{"formula": "beta-gallium sesquioxide", "xc": "PBE", "calculated E_g^dir [eV]": 2.057, "experiment": "smallest direct gap 4.76 eV (β, monoclinic)"}
{"formula": "wurtzite AlN", "sg": "P63mc", "case": "(10-10) surface, 10.9 Å film", "xc": "PET-OMAD-S (machine-learned potential)", "surface energy γ [J m⁻²]": 2.25}
{"formula": "InTe", "sg": "R3m", "case": "sheet, 1 layer", "xc": "HSE06@PBE", "E_vac − E_VBM [eV]": 5.80}
{"formula": "Zn3STe2", "sg": "I-4m2", "case": "(100) surface, 6.3 Å film", "xc": "HSE06", "calculated E_g^dir [eV]": 2.300}